Simulation summary

Crystal; Symmetry; Method; Result
RbYAuTe3; Cmcm; r2SCAN+rVV10; "L* value 52; CIE 1976 a* coordinate -2; colour coordinate b* -13; CIELAB chroma 13"
SrRhPdSb2; P4/nmm; r2SCAN; "Pd–Sb nearest-neighbor distance 2.64 Å; Rh–Sb nearest-neighbor distance 2.65 Å; Sr–Pd nearest-neighbor distance 3.49 Å"